Calculated properties

Ga on As's site near the interface of Al2O3 on In0.5Ga0.5As(110), 0.7 Å into the In0.5Ga0.5As from interface 1, the upper (110) face of In0.5Ga0.5As against Al2O3, at a site bonded to 1 Al + 2 Ga + 1 In by HSE06 hybrid DFT (remark: one site in one model; includes a wider rearrangement of the stack; this method missed its lab check) -> thermodynamic charge-state transition energy (+1/0) from the valence band top of In0.5Ga0.5As 0.02 eV, energy from the +1/0 defect transition level up to the In0.5Ga0.5As CBM 0.50 eV, thermodynamic charge-state transition energy (+1/0) measured from the valence band top of amorphous Al2O3 4.12 eV, Ec − E(+1/0), amorphous Al2O3 1.31 eV